Calculated properties

A H–S defect pair (H_i–S_N) in c-BN (charge 0, atom: B with 1 H at 1.14 Å, 3 N at 1.57 Å and 1 S at 2.00 Å, 1.1 Å from the defect) was studied in r²SCAN, where its Bader charge of B (ground state) equals 2.08 e and its change in the Bader charge of B (from the perfect crystal) equals -0.11 e. A B atom (in B2H6; bonded to 4 H) of reacted B2H6 (rearranged) on bare GaN (10-10) substrate (coverage = 1.01/nm2) was studied in r2SCAN on r2SCAN+rVV10 geometries (remark: other products may be lower), where its Bader charge of B (ground state) equals 1.76 e, its Bader charge of B (with the core hole, counting its charge) equals -0.01 e and its adsorbate's gain of Bader electrons with the core hole (which overstates the charge transfer) equals 0.28.